At the HISS level, Al8 Pd19 Pt1 [C2] shows a density of states within about 0.4 eV of the Fermi energy of 0.241 states/eV per atom.